{"formula": "bare (110) face of RuAl", "case": "surface Al atom (bonded to 6 Ru and Al, and to F of the adsorbate; 0.2 Å above the adsorbate-free surface's top heavy atom; one of 2 alike) beside intact adsorbed MoF6, θ = 1.00 nm⁻²", "xc": "r²SCAN+rVV10", "remark": "partly dissociated, with a bond stretched by over 18%; at best metastable, as a reacted form is lower", "distance from Al to its nearest bonded Ru neighbour [Å]": 2.52, "d_max(Al–Ru) [Å]": 2.70, "Al–Al bond length [Å]": 2.96, "surface–adsorbate Al–F bond length [Å]": 1.81}